| Compound | Symmetry | System | Functional | Remark | Result | experimental value |
|---|---|---|---|---|---|---|
| NiTc2O8 | P-3c1, no. 165 | - | r²SCAN+U | - | cell volume per atom 15.8 Å³ per atom | - |
| Sc2TaS6 | R-3, no. 148 | start: r²SCAN | G0W0@r²SCAN | - | G0W0 quasiparticle weight at the Fermi level (r2SCAN starting point) 0.62; quasiparticle band narrowing at the Fermi energy (G₀W₀ on top of r²SCAN) 3 %; G0W0 occupied bandwidth (r2SCAN starting point) 4.44 eV | - |
| ZnGa23Nb5PO48 | P1, no. 1 | - | r2SCAN meta-GGA | the magnetic order is undecided | largest atomic magnetic moment 0.40 μB; saturation magnetic polarisation Js 0.01 T; FM stabilisation energy against the most favourable competing order 0.0 meV per magnetic atom | - |
| Zr6Sn16TaMoO48 | P-31m, no. 162 | - | r2SCAN meta-GGA | - | cell volume per atom 12.1 Å³ per atom | - |
| ordered WTe0.5Se1.5(10-17) surface | R3m, no. 160 | - | r²SCAN+rVV10 | may be polar | surface formation energy 0.65 J/m^2 | - |
| SrAgCuGeS4 | I-4, no. 82 | - | r²SCAN+rVV10 | - | net spin moment 0.00 μB/atom | - |
| Sc5In7Sn8 | P4/m | - | r2SCAN meta-GGA | - | calculated density 6.95 g/cm3; E_compound − E_competing phases 72 meV/atom; E_coh per atom 3.45 eV/atom; electronic density of states at the Fermi level N(EF) 0.45 per eV per atom | - |
| Mo2Sb2O11 | R32, no. 155 | - | r²SCAN+rVV10 | - | bulk elastic modulus 38 GPa | - |
| GaAsO4 (gallium arsenate) | P2/c, no. 13 | - | r²SCAN+rVV10 | - | bulk elastic modulus 35 GPa | - |
| YReB4 | Pbam, no. 55 | - | r2SCAN meta-GGA | - | calculated density 8.51 g/cm3; E_compound − E_competing phases -17 meV/atom; E_coh per atom 6.71 eV/atom; electronic density of states at the Fermi level N(EF) 0.26 per eV per atom | - |
| ErSnTe | P4/nmm | - | DFT (PBEsol) | - | formation enthalpy -0.98 eV/atom | - |
| hexagonal C40 titanium disilicide(11-20) surface | - | - | r2SCAN meta-GGA | - | vacuum work function 3.80 eV | TiSi2 (Fddd): work function 3.95 eV |
| TiO2 (titanium dioxide) | Pbcn, no. 60 | - | r2SCAN meta-GGA | - | maximum eigenvalue of the hole effective-mass tensor 7.37 mₑ; splitting between the top two valence bands at the VBM 0.10 eV; smallest energy separation to the next band among states near the valence band maximum 0.00 eV; depth of the highest opposite-spin valence state below the valence band maximum 0.00 eV | TiO2 (anatase, I41/amd): hole mass 0.8 m_e (298 K) |
| ordered Cd1.5Zn3.5Cl8 | Pm, no. 6 | V_Cd^{0} center, in the cadmium-rich limit | r²SCAN+rVV10 | - | energy of formation 0.47 eV | - |
| GeV16S24 | P-1, no. 2 | - | r2SCAN meta-GGA | - | largest atomic magnetic moment 1.87 μB; saturation magnetic polarisation Js 0.00 T | - |
| MgZnBe2Se4 | Pc | carriers: holes | HSE06 with spin-orbit coupling where it matters, at 300 K | - | m*_DOS,h (HSE06) 0.78 mₑ | - |
| CaLa2S4 (calcium lanthanum sulfide) | I-42d, no. 122 | (112) face | r2SCAN meta-GGA | - | surface formation energy 0.70 J/m^2 | - |
| LiCdAl3Si3O12(0001) surface | P-3, no. 147 | on: cation | r2SCAN meta-GGA | - | ΔE_ads(H2O) at a metal/metalloid cation site -1.03 eV; ΔE_ads(NH3) at a metal/metalloid cation site -1.27 eV; ΔΔE_ads(H2O − NH3) at a metal/metalloid ion site 0.24 eV | - |
| Ca4BiO6 | R3 | (10-11) surface | r²SCAN+rVV10 | may be polar | surface formation energy 0.78 J/m^2 | - |
| Cu2NiMn3O8 | P4_332, no. 212 | - | r²SCAN+U | - | largest atomic magnetic moment 2.95 μB; saturation magnetic polarisation Js 0.57 T; FM stabilisation energy against the most favourable competing order -19 meV per magnetic atom | CuNi0.5Mn1.5O4 (alloy, spinel): saturation moment per atom 0.45 μB (4.2 K) |
| Zr2Bi2N | P-3m1 | - | r2SCAN meta-GGA | - | formation enthalpy -0.92 eV/atom | - |
| NaMg2GaTe4 | Pmn2_1, no. 31 | - | derived from HSE06, and from the study of doping limits (r²SCAN+rVV10, against HSE06's band edges) | - | width of the Fermi-level window between the doping limits 0.83 eV | - |
| Zn2Be3Te5 | C2, no. 5 | H_i center | the study of a defect (r²SCAN, against HSE06's band edges) | - | energy of formation of the defect with the Fermi energy at the gap centre, in the growth limit that favours it 1.65 eV | - |
| V4Si2C | Pbam, no. 55 | - | r2SCAN meta-GGA | - | bulk elastic modulus 207 GPa | - |